Compound  Space group  System  Functional  Remark  Result  lab value
TlCu4Se3  P4/mmm  -  r2SCAN  -  calculated density 7.434 g/cm³; mean distance to the closest neighbouring atom 2.559 Å; unit-cell parameter a 3.910 Å; c-axis length 10.16 Å; average distance from the Tl site to its 8 nearest neighbors 3.431 Å  a = 3.975, c = 9.834 Å
PdFe  R-3m  -  PBEsol  not the ground state  calculated density 10.35 g/cm³; mean distance to the closest neighbouring atom 2.552 Å; unit-cell parameter a 2.652 Å; c-axis length 25.64 Å; average distance from the Pd site to its 12 nearest neighbors 2.679 Å  -
orthorhombic InB6P7  No. 42  -  PBE+D3(BJ)  -  calculated density 2.810 g/cm³; mean distance to the closest neighbouring atom 1.884 Å; unit-cell parameter a 6.950 Å; b-axis lattice constant 23.55 Å; c-axis length 5.726 Å; average distance from the P site to the atoms in its nearest-neighbour shell 1.867 Å  -
orthorhombic HfNb3O8  No. 71  -  r2SCAN  -  calculated density 6.730 g/cm³; mean distance to the closest neighbouring atom 2.010 Å; unit-cell parameter a 6.917 Å; b-axis lattice constant 6.923 Å; c-axis length 12.06 Å  -
orthorhombic CoAs  No. 36  -  PBEsol  -  calculated density 8.409 g/cm³; mean distance to the closest neighbouring atom 2.306 Å; unit-cell parameter a 10.53 Å; b-axis lattice constant 6.063 Å; c-axis length 4.967 Å; average distance from the Co site to its 8 nearest neighbors 2.410 Å  CoAs (modderite, Pnma): density 8.28 g/cm³
cubic AlRhLi2  No. 216  +2.4% uniaxial strain along [110]  r2SCAN  -  calculated density 4.465 g/cm³; mean distance to the closest neighbouring atom 2.564 Å; distance from lithium to the closest atom in its first coordination shell 2.562 Å; d_max from Li to its first coordination shell 2.618 Å; mean strain normal to the load axis -0.568 %  -
hexagonal BSb  No. 187  -  rev-vdW-DF2  -  calculated density 4.775 g/cm³; mean distance to the closest neighbouring atom 2.151 Å; unit-cell parameter a 3.726 Å; average distance from the Sb site to its 3 nearest neighbors 2.151 Å  -
rocksalt SnAs  -  -  PBEsol  -  calculated density 6.913 g/cm³; mean distance to the closest neighbouring atom 2.854 Å; unit-cell parameter a 5.709 Å; average distance from the Sn site to its 6 nearest neighbors 2.854 Å  a = 5.692 Å (cubic)
trigonal InCu  No. 164  -  r2SCAN  -  calculated density 7.881 g/cm³; mean distance to the closest neighbouring atom 2.559 Å; unit-cell parameter a 3.305 Å; c-axis length 7.945 Å; average distance from the Cu site to its 6 nearest neighbors 2.559 Å  -
orthorhombic GeHf3O8  No. 47  -  PBE  -  calculated density 8.347 g/cm³; unit-cell parameter a 3.169 Å  -
tetragonal AlFeBi2O6  No. 123  -  PBEsol  -  calculated density 9.225 g/cm³; mean distance to the closest neighbouring atom 2.036 Å; unit-cell parameter a 3.760 Å; c-axis length 7.597 Å; average distance from the Fe site to its 6 nearest neighbors 1.892 Å  -
hexagonal GaBNAs  No. 187  -  PBE+D3(BJ)  -  calculated density 4.462 g/cm³; mean distance to the closest neighbouring atom 1.898 Å; unit-cell parameter a 3.288 Å; c-axis length 6.736 Å; average distance from the Ga site to its 3 nearest neighbors 1.898 Å  -
cubic Al2MgS4  No. 227  -  PBEsol  -  calculated density 2.621 g/cm³; mean distance to the closest neighbouring atom 2.413 Å; unit-cell parameter a 10.15 Å; average distance from the Mg site to its 4 nearest neighbors 2.409 Å  -
matlockite (PbFCl)  -  -  LDA  -  calculated density 7.621 g/cm³; mean distance to the closest neighbouring atom 2.667 Å; unit-cell parameter a 4.017 Å; c-axis length 7.068 Å; average distance from the Pb site to its 4 nearest neighbors 2.491 Å  density 7.05 g/cm³ (matlockite), a = 4.106, c = 7.23 Å (matlockite, 299 K, X-ray diffraction)
monoclinic SnSiO4  No. 3  -  r2SCAN  -  calculated density 3.364 g/cm³; mean distance to the closest neighbouring atom 1.700 Å; unit-cell parameter a 5.515 Å; b-axis lattice constant 6.081 Å; c-axis length 9.314 Å; interaxial angle β in the conventional cell 91.81 degrees  -
orthorhombic GaAu6Sb  No. 25  -  PBEsol  -  calculated density 15.86 g/cm³; mean distance to the closest neighbouring atom 2.831 Å; unit-cell parameter a 4.547 Å; b-axis lattice constant 6.486 Å; c-axis length 4.874 Å; average distance from the Au site to its 12 nearest neighbors 2.954 Å  -